crystal  space group  functional  formation energy [eV per atom]
Pd8Be  Fm-3m, No. 225  r²SCAN  0.0
TlGe23Si11O68(AsO4)  P1  r²SCAN  -2.1
Nb3Rh11Cu4  Cmmm, No. 65  r²SCAN  -0.4
Cu2CdGeSe3S  Cm, No. 8  r²SCAN  -0.4
RbNbMo2Se6  P-62m, No. 189  r2SCAN+rVV10  -1.0
TlLaO2  R-3m, No. 166  r²SCAN  -2.4
TlAgO2  R-3m  r²SCAN  -0.6
W7Zn  C2/m  r²SCAN  0.0
Cu3NbO6  Ia-3, No. 206  r²SCAN  -1.4
Nb4VBi2  I4/mmm, No. 139  r²SCAN  0.0
tetragonal tungsten bronze Ba3Ta5O15  -  r²SCAN  -3.3
CaNiSi  P213  r²SCAN  -0.6